| formula | symmetry | system | theory | result |
|---|---|---|---|---|
| Al | - | (11-20) film, about 10 Å thick, with W for the outermost Al | RPBE | work function 4.46 eV |
| Mn2NiAg | P4/mmm | (110) surface, 4.1 Å film | PBE | largest spin moment on one atom 3.760 μB |